Simulation summary

DFT-LDA predicts that Se (selenium) (P3₁21) (P = 1 GPa) (remark: doubtful: it includes the strain energy of another functional's geometry) has an enthalpy relative to the P3221 structure of 0.08 meV/atom.